{"formula": "CaIrF6", "sg": "R-3", "xc": "r2SCAN", "distance to the convex hull [meV/atom]": 0.0, "cohesive energy per atom [eV/atom]": 4.45, "density [g/cm3]": 4.81, "formation energy with SOC [eV/atom]": -2.675, "cohesive energy with SOC [eV/atom]": 4.39}